DFT results

The (110) surface plane of ordered YSc0.5In0.5N2 in #99 (thickness t = 7.1 Å) was studied in SCAN, where its calculated band gap equals 1.3 eV.
ordered Hf0.5Zr0.5GeO4 in #82 was studied in DFT-PBE, where its electron band mass equals 0.83 m₀.
Within r²SCAN+rVV10, ordered Sc0.5Ga0.5N in #123 (remark: doubtful: it includes the strain energy of another functional's geometry) is found to have an E_mix (ref. ScN and GaN, both Fm-3m) of 100.2 meV per atom.
Within DFT (LDA), the (100) surface of In3PAsSb in Imm2 (8.7 Å film) is found to have an EA of 4.4 eV.